Computed values

Compound	Functional	Result
(11-23) grain boundary in ruthenium with interstitial oxygen at both site 1 and site 2	LDA (SIESTA, unrelaxed, minimal basis)	specific GB resistivity γ 0.5088 fΩ m²
In dopant occupying Si site 1 in layer 4 of an amorphous Ti<sub>0.50</sub>(Si,Ge)0.50 contact to Si<sub>0.5</sub>Ge<sub>0.5</sub> (2 Ge and 2 Si nearest neighbors, sample 17)	HSE06 with spin–orbit coupling	segregation energy E<sub>seg</sub> from the bulk -0.484 eV; change in electron barrier height (ΔΦ<sub>B</sub>,n) 0.780 eV
W Σ7(123) GB + F_i (site 3)	PET-MAD (a learned potential)	E<sub>seg</sub> per defect -4.16 eV; GB excess volume 0.744 Å
Σ3 twist (110) grain boundary in Cu with its roomy atom taken out, in a 2-fold cell	PET-MAD (a learned potential)	E<sub>seg</sub> per defect -0.19 eV; GB energy 1.05 J m-2; GB excess volume 0.292 Å
second structural variant of the Σ9(221) Mo boundary	LDA (SIESTA, unrelaxed, minimal basis)	specific GB resistivity γ 0.5488 fΩ m²
P jump via O-Si⁴⁺-O (Si(110)/SiO<sub>2</sub> interface, model C, around site 28, ∠Si-O-Si 142°/130°)	PET-MAD (a learned potential)	E<sub>form</sub> vs. the atom in crystalline Si 5.32 eV; net energy change on hopping -1.25 eV
B dopant occupying Si site 1 in layer 4 of an amorphous Ti<sub>0.50</sub>(Si,Ge)0.50 contact to Si<sub>0.5</sub>Ge<sub>0.5</sub> (2 Ge and 2 Si nearest neighbors, sample 1)	a tunnelling model on r2SCAN (VASP, relaxed)	log10 of the specific contact resistance in Ω cm² -9.39
N hopping along CH2(for O)-Al(for Si⁴⁺)-O at a Si(110)/SiO2 interface, model A (around 29: Si-O-Si 143° and 157°) at -1.2% strain	PET-MAD (a learned potential)	E<sub>form</sub> vs. the atom in crystalline Si -2.56 eV; net energy change on hopping 7.06 eV
O hopping along Ge(for Si⁰)-Si²⁺-CH2(for O) at a Si(111)/SiO2 interface, model C (entry 45: Si-Si 2.42 Å, Si-O-Si 139°) with charge +1	DFT-HSE06	net energy change on hopping 1.26 eV; activation barrier E<sub>a</sub> for the diffusion jump 3.77 eV
As for Ge in the film (site 8, with 6 Ti and 1 Ge as neighbours) at a contact of amorphous Ti0.50(Si,Ge)0.50 on Si0.5Ge0.5, sample 9	r2SCAN (VASP, relaxed)	segregation energy E<sub>seg</sub> from the bulk -1.45 eV; change in electron barrier height (ΔΦ<sub>B</sub>,n) 0.047 eV; dopant-induced volume change 2.88 Å^3
O–Si(IV)–O hop of copper in the +1 charge state around site 61 in model B of amorphous SiO<sub>2</sub> (∠Si–O–Si = 130° and 164°)	PET-MAD (a learned potential)	net energy change on hopping -1.66 eV; activation barrier E<sub>a</sub> for the diffusion jump 0.0363 eV
oxygen adsorbed on Ti(0001) strained by +2%	HSE06 (VASP)	E<sub>ad</sub> of O at 1/4 ML coverage -6.50 eV; differential O chemisorption energy (1/4 → 1/2 ML) -6.21 eV; O adsorption energy (θ = 1/2 → 1 ML) -5.38 eV; work function shift at 1/4 ML coverage -0.34 eV
O on W(110) exposed to 300 L O<sub>2</sub> at 600 K	kinetic Monte Carlo on BEEF-vdW (Quantum ESPRESSO)	coverage of adsorbed oxygen 1 ML
Σ27(115) CSL boundary in rhodium with interstice 2 occupied by H and the tight-site host atom replaced by P	PET-MAD (a learned potential, grain ang: 16, relaxed ang: 12)	E<sub>seg</sub> per defect -0.477 eV; GB excess volume 1.05 Å
Ge hopping along Si³⁺-O-Si⁴⁺ at a Si(110)/SiO2 interface, model G (across 7: Si-O-Si 130°) at -4.0% strain	PET-MAD (a learned potential)	E<sub>form</sub> vs. the atom in crystalline Si 3.09 eV; net energy change on hopping 0.200 eV
monolayer Rh/Au(111) surface with adsorbed oxygen	PET-MAD (a learned potential)	E<sub>ad</sub> of O at 1/4 ML coverage -4.08 eV; differential O chemisorption energy (1/4 → 1/2 ML) -3.43 eV; O adsorption energy (θ = 1/2 → 1 ML) -2.63 eV; ν<sub>⊥</sub>(O) at 1/4 ML 389 1/cm
indium dopant replacing silicon at site 1 of atomic plane 4 (coordinated by 4 Si) at the interface between silicon and amorphous Ti<sub>0.50</sub>Si<sub>0.50</sub>, sample 11	a tunnelling model on HSE06 (our DFT code, unrelaxed)	log10 of the specific contact resistance in Ω cm² -9.20
In for Si in the film (site 4, with 4 Mo and 2 Si as neighbours) at a contact of amorphous Mo0.33Si0.67 on Si, sample 3	PET-MAD (a learned potential, unrelaxed)	segregation energy E<sub>seg</sub> from the bulk -0.102 eV
O migration along the Si²⁺–Si³⁺–O path at the Si(001)/SiO<sub>2</sub> interface (model B, entry 15, Si–Si distance 2.32 Å, Si–O–Si angle 138°)	DFT-HSE06	net energy change on hopping 6.86 eV; activation barrier E<sub>a</sub> for the diffusion jump 7.54 eV
B-on-Si substitution with 1 Ni, 2 Ge and 2 Si neighbours at the a-Ni<sub>0.50</sub>(Si,Ge)0.50-on-Si<sub>0.5</sub>Ge<sub>0.5</sub> contact (layer 2, site 4, sample 4)	a tunnelling model on r2SCAN (VASP, relaxed)	log10 of the specific contact resistance in Ω cm² -9.25
S-decorated Ru (10-14) grain boundary (interstitial site 2 + loose substitutional site)	DFT-r2SCAN	E<sub>seg</sub> per defect -1.83 eV; GB energy -0.272 J m-2; GB excess volume 1.05 Å; specific GB resistivity γ 0.9062 fΩ m²
+3.5%-strained Pt/Ir/Pd(111) surface (one Pt layer) with adsorbed oxygen	BEEF-vdW (Quantum ESPRESSO)	E<sub>ad</sub> of O at 1/4 ML coverage -1.09 eV; differential O chemisorption energy (1/4 → 1/2 ML) -0.842 eV; O adsorption energy (θ = 1/2 → 1 ML) -0.187 eV; ν<sub>⊥</sub>(O) at 1/4 ML 359 1/cm
Σ5(310) grain boundary in Co, second form, with B in hole 1 and B in hole 3	PET-OMATPES (a learned potential)	E<sub>seg</sub> per defect -1.55 eV; GB energy -0.776 J m-2; GB excess volume 0.790 Å
+5%-strained Ni/Rh/Cu(111) surface (one Ni layer) with adsorbed oxygen	PET-MAD (a learned potential)	E<sub>ad</sub> of O at 1/4 ML coverage -4.13 eV; differential O chemisorption energy (1/4 → 1/2 ML) -3.46 eV; O adsorption energy (θ = 1/2 → 1 ML) -2.10 eV; ν<sub>⊥</sub>(O) at 1/4 ML 447 1/cm
substitutional S on Si site 4 (1 Co and 4 Si neighbors) in layer 2 of the a-Co<sub>0.50</sub>Si<sub>0.50</sub>/Si interface (sample 2)	a tunnelling model on r2SCAN (VASP, relaxed)	log10 of the specific contact resistance in Ω cm² -9.36
O on Hf(0001)	BEEF-vdW (Quantum ESPRESSO, free layers: 2, layers: 6, spin orbit: False)	E<sub>ad</sub> of O at 1/4 ML coverage -6.06 eV; differential O chemisorption energy (1/4 → 1/2 ML) -5.83 eV; work function shift at 1/4 ML coverage -0.33 eV; ν<sub>⊥</sub>(O) at 1/4 ML 432 1/cm
a Σ3(112) grain boundary in Mo with S in hole 1 and C in hole 2 and C in hole 3, in a 3-fold cell	PET-MAD (a learned potential)	E<sub>seg</sub> per defect -0.476 eV; GB energy -0.0406 J m-2; GB excess volume 0.634 Å
oxygen adsorbed on V(110) strained by -2%	r2SCAN (our DFT code, free layers: 2, layers: 4, vacuum ang: 18)	E<sub>ad</sub> of O at 1/4 ML coverage -5.32 eV; differential O chemisorption energy (1/4 → 1/2 ML) -4.68 eV; O adsorption energy (θ = 1/2 → 1 ML) -3.59 eV; work function shift at 1/4 ML coverage -0.35 eV; ν<sub>⊥</sub>(O) at 1/4 ML 509 1/cm
Ga in a void of the film (site 1, with 3 Ti and 5 Ge as neighbours) at a contact of amorphous Ti0.50Ge0.50 on Ge, sample 1	r2SCAN (VASP, unrelaxed)	segregation energy E<sub>seg</sub> from the bulk 0.381 eV; change in electron barrier height (ΔΦ<sub>B</sub>,n) -0.109 eV
silicon contacted by amorphous Ti<sub>0.50</sub>Si<sub>0.50</sub> (wide sample 3) with the Si atom at site 6 of plane 1 (first neighbours: 5 Ti, 2 Si) replaced by Se	PET-MAD (a learned potential, unrelaxed)	segregation energy E<sub>seg</sub> from the bulk -1.26 eV
oxygen on Zr(0001), after 1 L of O2 at 600 K	kinetic Monte Carlo on the mean of r2SCAN and BEEF-vdW	coverage of adsorbed oxygen 0.083 ML
+3.5%-strained Pt/Os/Pd(111) surface (one Pt layer) with adsorbed oxygen	the mean of r2SCAN and BEEF-vdW	E<sub>ad</sub> of O at 1/4 ML coverage -1.03 eV; differential O chemisorption energy (1/4 → 1/2 ML) -0.685 eV; O adsorption energy (θ = 1/2 → 1 ML) 0.245 eV; ν<sub>⊥</sub>(O) at 1/4 ML 390 1/cm; surface–subsurface layer swap energy with adsorbed O -0.51 eV/atom